Task: estimate the transition-state theory on HSE06-D3(BJ)//r²SCAN+rVV10 result for the reaction O-[C3H9Si]* + TiI4 → O-TiI3* + [C3H9Si]I at a full inhibitor layer of (dimethylamino)trimethylsilane (bound by SiMe3(NMe2) + H* → SiC3H9* + C2H7N; 0.7 per nm²) on methylated a-SiO2 representing SiOCH, with surface densities of 2.8 nm⁻² for Si-CH3 and 1.4 nm⁻² for OH (in-plane cell area 1.45 nm², pressure of the gas 10 Pa) (remark: not checked against measurements; one patch of a glass that a learned potential made; the slab may have a lower form; with estimated vibrations).
Answer: lg(k/s⁻¹) for the reaction starting from the adsorbed state, 400 °C -2.7

Q: What does transition-state theory on ωB97M-V//r²SCAN+rVV10 give for the reaction O-H* + HfCp(OMe)3 → O-Hf(OMe)3* + CpH (HfCp(OMe)3 = (cyclopentadienyl)trimethoxohafnium) at a full inhibitor layer of acetic acid (bound by AcOH + OH* → C2H3O2* + H2O; 6.7 per nm²), less one molecule per cell, on amorphous HfO2 surface with an OH density of 6.7 nm⁻² (in-plane cell area 1.19 nm², pressure of the gas 10 Pa) (remark: not checked against measurements; a surface atom is drawn up, over an unknown barrier; an unconfirmed saddle; one patch of a glass that a learned potential made; with estimated vibrations)?
A: The lg(k/s⁻¹) for the reaction starting from the adsorbed state, 250 °C is -9.1.

Task: estimate the transition-state theory on rev-vdW-DF2//r²SCAN+rVV10 result for the reaction [C2H6N]* + Mo(CO)6 → [C2H6N]Mo(CO)5* + CO at a full inhibitor layer of bis(dimethylamino)dimethylsilane (bound by SiMe2(NMe2)2 → SiC4H12N* + C2H6N*; 1.1 per nm²) on clean TiN(100) (in-plane cell area 1.78 nm², pressure of the gas 10 Pa) (remark: not checked against measurements; an unconfirmed saddle; with estimated vibrations).
Answer: lg(k/s⁻¹) for the reaction starting from the adsorbed state, 250 °C -7.6

Q: What does transition-state theory on optB88-vdW//r²SCAN+rVV10 give for the reaction Ru(tmm)(CO)3 → Ru(tmm)(CO)2* + CO* (Ru(tmm)(CO)3 = tricarbonyl(trimethylenemethane)ruthenium) at a full inhibitor layer of 1,3-dimethylimidazol-2-ylidene (bound by IMe → C5H7N2* + ½ H2; 3.4 per nm²), less one molecule per cell, on clean (111) facet of Cu (in-plane cell area 1.48 nm², pressure of the gas 10 Pa) (remark: not checked against measurements; the inhibitors move aside, over an unknown barrier; with estimated vibrations)?
A: The lg(k/s⁻¹) for the reaction starting from the adsorbed state, 250 °C is -1.6, the log kb (base 10, backward reaction, s⁻¹) at 250 °C is 5.3 and the log10 of the forward rate per site in s⁻¹ at 250 °C, ignoring the reverse reaction is -9.6.

Q: What does transition-state theory on optB88-vdW//r²SCAN+rVV10 give for the reaction MoO2Cl2 → MoO2Cl* + Cl* at a full inhibitor layer of aniline (bound by aniline → C6H6N* + ½ H2; 3.5 per nm²) on (110)-oriented W with a (2×1) superstructure of O in threefold hollows (one O per two surface W atoms) (in-plane cell area 1.70 nm², pressure of the gas 10 Pa) (remark: not checked against measurements; from a constrained structure, not a true saddle; the top may be a constrained point on the way into the layer; with estimated vibrations)?
A: The lg(k/s⁻¹) for the reaction starting from the adsorbed state, 400 °C is 7.3.

Q: What does transition-state theory on optB88-vdW//r²SCAN+rVV10 give for the reaction RuCpEt(CO)2 → Ru(C5H5)Et(CO)* + CO* (RuCpEt(CO)2 = dicarbonyl(cyclopentadienyl)(ethyl)ruthenium) at a full inhibitor layer of butanethiol (bound by BuSH → C4H9S* + ½ H2; 5.7 per nm²), less one molecule per cell, on bare Ru(0001) (1.57 nm² cell, gas at 10 Pa) (remark: not checked against measurements; from a constrained structure, not a true saddle; the inhibitors move aside, over an unknown barrier; the top may be a constrained point on the way into the layer; with estimated vibrations)?
A: The lg(k/s⁻¹) for the reaction starting from the adsorbed state, 250 °C is -2.7.